Computed values

DFT-r2SCAN gives an O atom (bonded to 3 In and 1 Zn; 3.34 Å from the defect) at interstitial H (charge -1; as a hydroxyl; nearest metals Zn at 2.4 Å, Ga at 2.4 Å, Ga at 2.5 Å, Ga at 2.7 Å and In at 2.9 Å) in amorphous In-Ga-Zn-O (In:Ga:Zn = 3:2:1) (remark: such values missed their lab check; a learned potential made the glass; metals trap two of the electrons, and in HSE06 such forms are almost never as stable as charge +1; includes a lasting rearrangement of the glass) a ¹⁷O quadrupole coupling constant (C_Q) of 1.84 MHz and an asymmetry parameter η of the electric field gradient tensor of 0.34.

r2SCAN with half a core hole predicts that an O atom (neighbours Zn at 1.97 Å (which has 4 O), In at 2.12 Å (6 O), In at 2.21 Å (6 O), In at 2.29 Å (3 O); 3.16 Å from the defect) at an O vacancy (charge 0; the missing O was bonded to 3 In; nearest metals In at 1.6 Å, In at 1.9 Å, In at 2.1 Å, In at 3.6 Å and In at 3.6 Å) in amorphous In-Zn mixed oxide with a molar In-to-Zn ratio of 5:1 (remark: such values missed their lab check; a learned potential made the glass) has a change in oxygen K-edge X-ray absorption onset energy from that of the same atom without the defect of -0.36 eV and an O K-edge XANES centroid shift (same atom, with defect minus without) of -0.17 eV.

r2SCAN on HSE06 geometries predicts that a defect pair of P incorporated on the Si sublattice and a Si monovacancy in 3C-silicon carbide (3C polytype, charge -1, spin 1, about Cs symmetry, nucleus: C with 3 Si at 1.82 to 1.83 Å, with the most spin, mean of 2 alike) (remark: in a test radical the isotropic part was over 25% off the all-electron value) has a carbon-13 contact hyperfine coupling of 82.7 MHz and a ¹³C anisotropic hyperfine parameter b (A∥ = a + 2b) of 24.5 MHz.

r2SCAN+rVV10 on rev-vdW-DF2 geometries gives an ordered monolayer of the sulfonic acid C8H18O3S (R-SO3H → RSO3* + H*, R = octyl, H* on a surface anion) on bare rutile GeO₂(110) (remark: this kind of calculation missed its lab check; sensitive to the slab's thickness; at one density or more, not every molecule is bonded to the surface) a surface density that minimises the energy per adsorbed molecule (2.8, 3.74 and 4.2 compared) of 2.80 molecules/nm².